r²SCAN predicts that Mn₂RhGe (No. 119) has a shear elastic modulus of 59 GPa and a modulus of elasticity of 155 GPa.

r²SCAN predicts that MnFe (No. 59) has a shear elastic modulus of 81 GPa and a modulus of elasticity of 198 GPa.

r2SCAN+U gives Cu₃ZnBeO₅ (No. 53) a shear elastic modulus of 40 GPa and a modulus of elasticity of 112 GPa.

r²SCAN gives V₂MnCo₃Si₂ (No. 224) a shear elastic modulus of 123 GPa and a modulus of elasticity of 316 GPa.

r²SCAN predicts that V₃BC₂ (No. 63) has a shear elastic modulus of 201.8 GPa and a modulus of elasticity of 493 GPa.

r²SCAN gives Ti8AlC4 (I4/m) a shear elastic modulus of 73 GPa and a modulus of elasticity of 190 GPa.

r2SCAN+U predicts that Li₁₂MnO₇ (No. 62) has a shear elastic modulus of 58 GPa and a modulus of elasticity of 143 GPa.

GGA-PBEsol predicts that TaCr2AlC2 (P63/mmc) has a shear elastic modulus of 139 GPa and a modulus of elasticity of 342 GPa.

r²SCAN gives Na₄CdOF₄ (No. 123) a shear elastic modulus of 40 GPa and a modulus of elasticity of 100 GPa.

r2SCAN+rVV10 predicts that Cd4TeSeS2 (I-42m) has a shear elastic modulus of 15 GPa and a modulus of elasticity of 40 GPa.

r²SCAN gives SrCo₂Rh₃ (No. 191) a shear elastic modulus of 60 GPa and a modulus of elasticity of 156 GPa.

r2SCAN+rVV10 gives CaB₂C₂ (No. 140) a shear elastic modulus of 105 GPa and a modulus of elasticity of 254 GPa.

r2SCAN+rVV10 gives BaSbF₅ (No. 57) a shear elastic modulus of 19 GPa and a modulus of elasticity of 48 GPa.

r2SCAN+U predicts that Cu2ZnMn(AsO4)2 (C2/m) has a shear elastic modulus of 44 GPa and a modulus of elasticity of 119 GPa.

r2SCAN+U gives Ho₂CrO₅ (No. 62) a shear elastic modulus of 74 GPa and a modulus of elasticity of 191 GPa.

r²SCAN predicts that LaPrAl₂O₆ (No. 155) has a shear elastic modulus of 113 GPa and a modulus of elasticity of 286 GPa.

r2SCAN+U predicts that MgV₂(BO₃)₂ (No. 58) has a shear elastic modulus of 74 GPa and a modulus of elasticity of 189 GPa.

r²SCAN predicts that TaOsIr (Imm2) has a shear elastic modulus of 124 GPa and a modulus of elasticity of 330 GPa.

r2SCAN+U gives BaNi₄O₈ (No. 164) a shear elastic modulus of 43 GPa and a modulus of elasticity of 112 GPa.

GGA-PBEsol gives Ti2Fe2GaC3 (P63/mmc) a shear elastic modulus of 104 GPa and a modulus of elasticity of 269 GPa.

r2SCAN+U predicts that LiV₂F₆ (No. 150) has a shear elastic modulus of 34 GPa and a modulus of elasticity of 90 GPa.

r²SCAN predicts that Mg₂RuO₄ (No. 91) has a shear elastic modulus of 67 GPa and a modulus of elasticity of 177 GPa.

r²SCAN predicts that C14 W₂Co₃Si has a shear elastic modulus of 174 GPa and a modulus of elasticity of 441 GPa.

r²SCAN predicts that Mn2CoRh (Immm) has a shear elastic modulus of 88 GPa and a modulus of elasticity of 219 GPa.

r2SCAN+rVV10 gives CdTe₂ (No. 205) a shear elastic modulus of 18 GPa and a modulus of elasticity of 47 GPa.

r2SCAN+U predicts that CuMnRh₂O₅ (No. 187) has a shear elastic modulus of 51 GPa and a modulus of elasticity of 140 GPa.

r²SCAN gives ScZr₆TiB₁₆ (No. 191) a shear elastic modulus of 241 GPa and a modulus of elasticity of 541 GPa.

r²SCAN predicts that LaAlO₃ (lanthanum aluminum oxide) (No. 2) has a shear elastic modulus of 42 GPa and a modulus of elasticity of 110 GPa.

r2SCAN+rVV10 gives BiAl₃Te₃ (No. 20) a shear elastic modulus of 20 GPa and a modulus of elasticity of 51 GPa.

r2SCAN+U+rVV10 predicts that Mg₄Co₈Si₁₆O₃₉(OCN)F₉ (No. 1) has a shear elastic modulus of 19 GPa and a modulus of elasticity of 49 GPa.

r²SCAN predicts that LiMn₄Pt₃ (No. 47) has a shear elastic modulus of 70 GPa and a modulus of elasticity of 179 GPa.

r2SCAN+rVV10 predicts that Sc₃CHS₂ (No. 160) has a shear elastic modulus of 97 GPa and a modulus of elasticity of 232 GPa.